Computed values

With PBEsol, we obtain for BaSnV2O8 [P-3m1] a shear modulus (Hill average) of 25.84 GPa, a Young's modulus (Hill average) of 69.20 GPa, an elastic constant C11 of 132.1 GPa, an elastic constant C12 of 68.05 GPa and an elastic constant C13 of 40.84 GPa.